First-principles data

* wurtzite GaN (P63mc), interstitial Ag, charge +2, spin 1/2, about Cs symmetry, nucleus: Ga with 4 N at 1.90 to 1.95 Å, 1.9 Å from the atom with the most spin: r²SCAN on HSE06 geometries (remark: the isotropic part lacks core polarization; in a test radical the isotropic part was over 25% off the all-electron value) ⁶⁹Ga isotropic hyperfine coupling -79.6 MHz, b(⁶⁹Ga) (axial hf term, A∥ = a + 2b) -1.29 MHz